DFT results

r2SCAN-D4//ωB97X-D3(BJ) predicts that a ligand-transfer intermediate in the gas-phase reaction WO2Cl2 + AlH(CH3)2 → WH(O)2Cl + Al(CH3)2Cl (singlet state, after bond formation but before bond cleavage) (remark: not checked against measurements) has a H − H(separated reactants) at 298 K of -106.5 kJ mol⁻¹. ωB97M-V//ωB97X-D3(BJ) predicts that the reactant complex of the gas-phase protolysis IrCl3 + CH3CH(CH3)OH → Ir(CH3CH(CH3)O)Cl2 + HCl (triplet) (remark: not checked against measurements; strong spin-orbit coupling is left out) has a H − H(separated reactants) at 298 K of -144.3 kJ mol⁻¹. r2SCAN-D4//ωB97X-D3(BJ) gives the pre-reactive complex for the protonolysis reaction GaF3 + CH3SH → Ga(CH3S)F2 + HF in the gas phase (multiplicity: singlet) (remark: not checked against measurements) a H − H(separated reactants) at 298 K of -116.1 kJ mol⁻¹. PW6B95-D3(BJ)//ωB97X-D3(BJ) predicts that the reactant complex of the gas-phase insertion NiCl2 + SiCl2 → Ni(SiCl3)Cl (triplet) (remark: not checked against measurements) has a H − H(separated reactants) at 298 K of -128.7 kJ mol⁻¹.